BLYP gives a (100)-oriented Cu₃Pd surface in #139 (slab thickness = 9.2 Å) (remark: doubtful: it includes the strain energy of another functional's geometry) a surface energy of 1.13 J/m^2. DFT-r2SCAN predicts that a (11-20)-oriented PtLa₂Se surface in #194 (slab thickness = 10.3 Å) has a surface energy of 0.94 J/m^2. DFT-r2SCAN predicts that a (010)-oriented Pu surface in #70 (slab thickness = 9.7 Å) has a surface energy of 2.10 J/m^2. SevenNet-0 (machine-learned potential) gives a (001)-oriented SnTa surface in #198 (slab thickness = 8.1 Å) a surface energy of 1.00 J/m^2. r2SCAN+SOC predicts that a (100)-oriented CuCsBr₃ surface in #139 (slab thickness = 11.0 Å) (remark: doubtful: it includes the strain energy of another functional's geometry) has a surface energy of 0.14 J/m^2. DFT-HSE06 predicts that a (10-10)-oriented MoTa₂N₃ surface in #189 (slab thickness = 13.4 Å) (remark: doubtful: it includes the strain energy of another functional's geometry) has a surface energy of 2.93 J/m^2. r2SCAN+SOC gives the (100) surface of BaSrSi in Pnma (4.2 Å film) (remark: doubtful: it includes the strain energy of another functional's geometry) a surface energy of 0.50 J/m^2. DFT-r2SCAN predicts that the (110) surface of TiCoNiGa in F-43m (8.2 Å film) (remark: doubtful: it includes the strain energy of another functional's geometry) has a surface energy of 2.15 J/m^2. DFT-HSE06 gives a (110)-oriented CuNi₃Co₆ surface in #38 (slab thickness = 7.6 Å) (remark: doubtful: it includes the strain energy of another functional's geometry) a surface energy of 1.86 J/m^2. TPSS predicts that a (110)-oriented PdScLiGe surface in #216 (slab thickness = 4.4 Å) (remark: doubtful: it includes the strain energy of another functional's geometry) has a surface energy of 1.22 J/m^2. DFT-PBEsol gives a (100)-oriented FeLaBaO₄ surface in #107 (slab thickness = 9.4 Å) a surface energy of 0.99 J/m^2. DFT-PBEsol predicts that a (100)-oriented InBa₂O₃Br surface in #129 (slab thickness = 4.2 Å) has a surface energy of 0.61 J/m^2.